Hf3GeC in Cmcm by phonons alone in r2SCAN, at 300 K => r2SCAN electron mean free path at 300 K 5.5 nm
Mg₃Pt₁₂Sb in P4/mmm, #123 by phonons alone in r2SCAN, at 300 K => r2SCAN electron mean free path at 300 K 4.4 nm
BaGe₃Pd₅ in Cmcm, #63 by phonons alone in r2SCAN, at 300 K => r2SCAN electron mean free path at 300 K 5.2 nm
Al₃Ni₂Y₅ in Cmcm, #63 by phonons alone in r2SCAN, at 300 K => r2SCAN electron mean free path at 300 K 2.4 nm
B₂La₃N₃Ni₂ in I4/mmm, #139 by phonons alone in r2SCAN, at 300 K => r2SCAN electron mean free path at 300 K 5.7 nm
Au₂CsIn₂ in I4/mmm, #139 by phonons alone in r2SCAN, at 300 K => r2SCAN electron mean free path at 300 K 4.8 nm
Sc₃Se₄ in Cmmm, #65 by phonons alone in r2SCAN, at 300 K => r2SCAN electron mean free path at 300 K 9.5 nm
BaMg2Sn2 in P4/nmm by phonons alone in r2SCAN, at 300 K => r2SCAN electron mean free path at 300 K 10.1 nm
Hf₅N₅Zr in C2/m, #12 by phonons alone in r2SCAN, at 300 K => r2SCAN electron mean free path at 300 K 5.3 nm
HgPb4 in R-3m by phonons alone in r2SCAN, at 300 K => r2SCAN electron mean free path at 300 K 3.0 nm
Au₆Si₂Y in P4/mmm, #123 by phonons alone in r2SCAN, at 300 K => r2SCAN electron mean free path at 300 K 6.2 nm
In₅Li₂ in C2/m, #12 by phonons alone in r2SCAN, at 300 K => r2SCAN electron mean free path at 300 K 8.7 nm
C₂Nb₂Zr in Immm, #71 by phonons alone in r2SCAN, at 300 K => r2SCAN electron mean free path at 300 K 10.3 nm
MgCuAl2 in Cmcm by phonons alone in r2SCAN, at 300 K => r2SCAN electron mean free path at 300 K 21.1 nm
AgRu₅Sc₆ in Immm, #71 by phonons alone in r2SCAN, at 300 K => r2SCAN electron mean free path at 300 K 14.2 nm
Ag₂CaZn₃ in P6/mmm, #191 by phonons alone in r2SCAN, at 300 K => r2SCAN electron mean free path at 300 K 9.1 nm
C₃Ta₂Zr₂ in R3̄m, #166 by phonons alone in r2SCAN, at 300 K => r2SCAN electron mean free path at 300 K 11.2 nm
D022 HfGa3 in I4/mmm by phonons alone in r2SCAN, at 300 K => r2SCAN electron mean free path at 300 K 13.6 nm
BeCu₄Y in P6̄m2, #187 by phonons alone in r2SCAN, at 300 K => r2SCAN electron mean free path at 300 K 5.7 nm
CaBe2Ge2-type Ir₂NdSi₂ by phonons alone in r2SCAN, at 300 K => r2SCAN electron mean free path at 300 K 3.9 nm
Ca₂InP₃Pt₇ in I4̄m2, #119 by phonons alone in r2SCAN, at 300 K => r2SCAN electron mean free path at 300 K 4.6 nm
Ge₂Pd₈Si in C2/m, #12 by phonons alone in r2SCAN, at 300 K => r2SCAN electron mean free path at 300 K 7.8 nm
CaSbZr in P4/nmm, #129 by phonons alone in r2SCAN, at 300 K => r2SCAN electron mean free path at 300 K 18.4 nm
C₄GaTa₆ in Cmcm, #63 by phonons alone in r2SCAN, at 300 K => r2SCAN electron mean free path at 300 K 3.4 nm